Simulation summary

Pb₂Bi₂Te₅ (P-3m1, trigonal), (0001)-oriented surface, Te-terminated, with Pb beneath
functional: r²SCAN+rVV10
surface energy γ: 0.17 J/m2

LaZnSbS (R-3m, rhombohedral), (10-11)-oriented surface, Sb-terminated, with Zn beneath
functional: r²SCAN+rVV10
surface energy γ: 0.78 J/m2

Gd2MoO6 (C2/c), (110) surface, ending in O over O, O, Mo, 2 O, Gd and O
functional: r²SCAN
surface energy γ: 0.89 J/m2

BaPd4B (Pnma), (100) surface, ending in Ba over 2 Pd
functional: r²SCAN
surface energy γ: 1.23 J/m2

antarcticite (CaCl₂·6H₂O), (10-10)-oriented surface, H-terminated, with ClH₂ beneath
functional: r²SCAN+rVV10
surface energy γ: 0.31 J/m2

Th3P4-type Nd₃S₄, (100)-oriented surface, terminated by a half layer of Nd, with 2 S beneath
functional: r²SCAN
surface energy γ: 0.82 J/m2

GdAu₂Si₂ (I4/mmm, tetragonal), (001)-oriented surface, terminated by a half layer of Gd, with Si beneath
functional: r²SCAN
surface energy γ: 1.52 J/m2

Ti5TaO12 (C2/m), (010) surface, ending in 3 O over Ti5TaO6
functional: r²SCAN
surface energy γ: 0.63 J/m2

Pt5InP (P4/mmm), (100) surface, ending in half a plane of Pt2In over Pt3P
functional: r²SCAN
surface energy γ: 1.79 J/m2

SrB2S4 (R-3), (0001) surface, ending in Sr over 3 S
functional: r²SCAN
surface energy γ: 0.22 J/m2

Nd₂BiN (P4/nmm, tetragonal), (100)-oriented surface, Nd₂BiN-terminated, with Nd₂BiN beneath
functional: r²SCAN+rVV10
surface energy γ: 1.12 J/m2

Fe₅B₆ (Cmmm, orthorhombic), (010)-oriented surface, terminated by a half layer of Fe, with B beneath
functional: r²SCAN
surface energy γ: 2.19 J/m2

Cs₂Li₃I₅ (C2/m, monoclinic), (010)-oriented surface, Cs₂Li₃I₅-terminated, with Cs₂Li₃I₅ beneath
functional: r²SCAN+rVV10
surface energy γ: 0.21 J/m2

FeB-type manganese monoboride, (001)-oriented surface, MnB-terminated, with MnB beneath
functional: r²SCAN
surface energy γ: 3.02 J/m2

PdAsSe (P2₁3, cubic), (210)-oriented surface, As-terminated, with As and 2 Pd beneath
functional: r²SCAN
surface energy γ: 0.75 J/m2

α-Ga₄GeO₈, (001)-oriented surface, O-terminated, with Ga beneath
functional: r²SCAN
surface energy γ: 1.43 J/m2

GdAl (Cmcm), (001) surface, ending in half a plane of Al over Gd2Al
functional: r²SCAN
surface energy γ: 1.19 J/m2

petedunnite (CaZnSi₂O₆) (C2/c, monoclinic), (110)-oriented surface, terminated by O (out of SiO₂), with SiO (out of SiO₂) and O beneath
functional: r²SCAN
surface energy γ: 1.00 J/m2

Fe₂AuAl₃ (P4/mmm, tetragonal), (001)-oriented surface, terminated by a half layer of Au, with Al beneath
functional: r²SCAN
surface energy γ: 1.15 J/m2

CuHg2AlTe4 (Pmn21), (010) surface, ending in Hg2Te2 over CuAlTe2
functional: r²SCAN+rVV10
surface energy γ: 0.27 J/m2

Y₂Ir₅B₄ (Fmmm, orthorhombic), (010)-oriented surface, terminated by a half layer of Y₂Ir, with 2 B beneath
functional: r²SCAN
surface energy γ: 2.07 J/m2

Tb₂BiO₂ (I4/mmm, tetragonal), (103)-oriented surface, O-terminated, with Tb₂Bi beneath
functional: r²SCAN
surface energy γ: 0.87 J/m2

LaCo₂B₂ (I4/mmm, tetragonal), (101)-oriented surface, B-terminated, with Co beneath
functional: r²SCAN
surface energy γ: 2.28 J/m2

NiPt₅ (P4/mmm, tetragonal), (100)-oriented surface, terminated by a half layer of NiPt₂, with 3 Pt beneath
functional: r²SCAN
surface energy γ: 2.03 J/m2